When a neutral Sb vacancy (site 4 of 5) in In7P2Sb5 (P1) (28-atom cell) is calculated with r²SCAN, the mean outward shift of the defect site's first shell of neighbours is -0.268 Å and the largest shift of a host atom is 0.758 Å.
We ran r²SCAN on a neutral vacant phosphorus site (Va_{P}) (site 2 of 2) in ordered In0.5Ga0.5P0.75As0.25 (#38) (32-atom simulation cell) and found that its mean outward shift of the defect site's first shell of neighbours is -0.115 Å and its largest shift of a host atom is 0.487 Å.